DFT results

According to r2SCAN0, tetragonal Ba5Sb2OTe (P4/mmm, tetragonal) (constrained to the Ba5Sb2OSe lattice) has a theoretical bandgap of 1.8 eV.
According to r²SCAN, rhombohedral ordered Ga0.2Al0.8P0.4As0.6 (R3m, rhombohedral) has a theoretical bandgap of 1.6 eV.
According to PBEsol, O3-NaCoO2 (R-3m, rhombohedral) (remark: doubtful) has a theoretical bandgap of 0.8 eV.
According to HSE06, Sc4In3N7 (I4/mmm) (I4/mmm order with 19% unlike pairs) has a theoretical bandgap of 1.2 eV.